compound, space group, theory, surface energy [J/m2]
LaBi₃Ni₄O₁₂ (11̄2) surface, P1, r2SCAN+U+rVV10, 1.24